DFT results

| Formula | Space group | System | Functional | Electron potential-energy step across the fault, towards the cation face [eV] |
|---|---|---|---|---|
| SiC | P63mc | (0001) double Shockley stacking fault (6,2), polytype 4H, Zhdanov numbers along the outward normal of the Si face, biaxially stretched by 2% in-plane | HSE06 on r2SCAN geometries | -0.300 |
| GaN | F-43m | four-layer ABAB-stacked (hexagonal) inclusion on (111), both boundaries taken together | PBEsol on r2SCAN geometries | 0.331 |